Within the study of a defect (r2SCAN+rVV10, against HSE06's band edges), the H interstitial in orthorhombic CdBrCl [Pnma, #62] is found to have a defect formation energy at mid-gap under the most favorable growth conditions of 1.28 eV.